Calculated properties

r²SCAN+rVV10 predicts that a-Ga0.42Si0.3W0.2In0.08O1.95 (remark: a learned potential made the glass) has a mass per unit volume of 4.513 g/cc, a Young's modulus (Y) of 62.5 GPa, an average cation coordination number of 4.46, a mean bond length ⟨d⟩ of 1.825 Å and a formation energy E_f of -2.30 eV per atom.
r²SCAN gives Co84Hf16 metallic glass (remark: a learned potential made the glass) a mass per unit volume of 10.43 g/cc, an average number of nearest neighbors per atom of 12.5, a mean bond length ⟨d⟩ of 2.608 Å and a formation energy E_f of -0.0411 eV per atom.
r²SCAN+rVV10 predicts that a-Sb5Se75Te20 (remark: a learned potential made the glass) has a mass per unit volume of 4.717 g/cc, a Young's modulus (Y) of 14.1 GPa, an average number of nearest neighbors per atom of 2.11, a mean bond length ⟨d⟩ of 2.497 Å and a formation energy E_f of 0.0684 eV per atom.
r²SCAN with HSE06's shift gives a-Si0.61Al0.39OxNy (N/(N+O) = 0.61) (remark: a learned potential made the glass) a calculated Eg (Tauc) of 4.82 eV and a refractive index at 633 nm of 1.882.
r²SCAN with HSE06's shift predicts that a-Ag16S58Si26 (remark: a learned potential made the glass; this method failed a lab check: Tauc gap, between like materials) has a calculated Eg (Tauc) of 2.74 eV.
a learned potential predicts that a-Al0.405Y0.36Si0.135Ti0.1O1.618 has a density (d) of 3.867 g/cc, a total atomic number density of 78.78 atoms/nm³ and an average cation coordination number of 5.297.
HSE predicts that a-Al0.55Mg0.45O1.275 (remark: a learned potential made the glass) has a calculated E_gap (incl. tail states) of 4.84 eV.
r²SCAN gives a-Si0.5K0.3P0.2O1.65 (remark: a learned potential made the glass) a total dielectric constant (electronic + ionic) of 5.45.
r²SCAN+rVV10 gives a-Ge13Te87 (remark: a learned potential made the glass) a mass per unit volume of 5.572 g/cc, a Young's modulus (Y) of 19.8 GPa, an average number of nearest neighbors per atom of 2.43, a mean bond length ⟨d⟩ of 2.757 Å and a formation energy E_f of 0.0960 eV per atom.
r²SCAN with HSE06's shift predicts that a-As35Ge15Sb20Te30 (remark: a learned potential made the glass) has a refractive index at 1550 nm of 4.685.
r²SCAN+rVV10 predicts that amorphous Si59Mg41 oxide (remark: a learned potential made the glass) has a mass per unit volume of 2.655 g/cc, a Young's modulus (Y) of 88.8 GPa, an average cation coordination number of 4.31, a mean bond length ⟨d⟩ of 1.805 Å and a formation energy E_f of -2.98 eV per atom.
a learned potential predicts that a-Si0.37Mg0.36Al0.27O1.505 has a density (d) of 2.645 g/cc, a total atomic number density of 79.01 atoms/nm³ and an average cation coordination number of 4.347.
r²SCAN with HSE06's shift gives amorphous Ge25Te39Se36 (remark: a learned potential made the glass) a refractive index at 1550 nm of 3.130.
r²SCAN with HSE06's shift gives a-Hf0.62La0.38O1.81 (remark: a learned potential made the glass) a calculated Eg (Tauc) of 5.43 eV and a refractive index at 633 nm of 2.067.
r²SCAN+rVV10 predicts that a-Si0.67Zr0.17Y0.16O1.92 (remark: a learned potential made the glass) has a mass per unit volume of 3.359 g/cc, a Young's modulus (Y) of 86.5 GPa, an average cation coordination number of 4.79, a mean bond length ⟨d⟩ of 1.888 Å and a formation energy E_f of -3.21 eV per atom.
r²SCAN with HSE06's shift predicts that a-As10Ge40Sb5Te45 (remark: a learned potential made the glass) has a refractive index at 1550 nm of 4.842.